DFT results

When YP5 (space group P21/m) is calculated with HSE06, the calculated band gap is 0.70 eV. We ran r2SCAN+rVV10 on Li3PS4 (space group I-42m, no. 121) and found that its crystal density is 1.94 g/cm^3, its energy above the convex hull of competing phases is 9 meV atom⁻¹ and its cohesive energy per atom is 3.66 eV per atom. We ran r2SCAN+rVV10 on BaNi2P2 (space group I4/mmm) and found that its E_form is -0.90 eV per atom. We ran r2SCAN+rVV10 on PbAcN (space group C2/m, no. 12) and found that its atomic volume is 25.1 Å³ per atom.